{"compound": "MgNi2Si", "space_group": "P63/mmc", "method": "DFT (r2SCAN)", "permittivity at 633 nm (ε1)": -7.0, "permittivity at 633 nm (ε2)": 18}
{"compound": "tetragonal Sr2IrAgN", "space_group": "P4/mmm", "method": "DFT (r2SCAN)", "width of hyperbolic range [eV]": 0.19, "mean interband ε2 from 800 to 2500 nm": 8.5}
{"compound": "rhombohedral Y3MoO6", "space_group": "R-3", "method": "hybrid DFT (HSE06)", "calculated least direct gap [eV]": 3.29}
{"compound": "orthorhombic Ba2Zn3Ga", "space_group": "Fmmm", "method": "DFT (r2SCAN)", "reflectance (450 nm) [%]": 32, "reflectance (550 nm) [%]": 55, "reflectance (633 nm) [%]": 60, "reflectance (650 nm) [%]": 61}